Calculated properties

Hf5Mn4Cu intermetallic (P4/mmm, tetragonal), -1.2% [110] uniaxial strain by HSEsol => magnetization M 0.5 μB/atom
ordered Cs2Zn0.5Cd0.5SbH (Pm, monoclinic), -0.5% [001] uniaxial strain by PBEsol => strain energy per atom 0.048 meV/atom, axial stress under uniaxial loading (tensile positive) -0.060 GPa
Co7In intermetallic (Fm-3m, cubic) by TASK => spin polarization near the Fermi level -74.07 %, largest on-site spin moment 1.999 μB
titanium manganese telluride (TiMnTe8) (P422, tetragonal) by LDA (remark: doubtful: it includes the strain energy of another functional's geometry) => enthalpy of formation -0.1 eV per atom
Si5CSn4 (R3m, rhombohedral) by LDA => D(E) averaged from about 0.2 eV below to about 0.2 eV above E_F 0.078 states/eV per atom
Ti2TaV3C4 (P-3m1) by HISS (remark: doubtful: the cell isn't fully relaxed) => magnetization M 0.3 μB/atom
CsIF2 (P63/mmc, hexagonal) by PBEsol => enthalpy of formation -2.0 eV per atom
magnesium iridium cobalt carbide (MgIr2CoC) (P4/mmm, tetragonal) by r²SCAN => polycrystalline shear wave velocity 2.930 km/s, Debye temperature Θ_D from the average sound velocity 417.1 K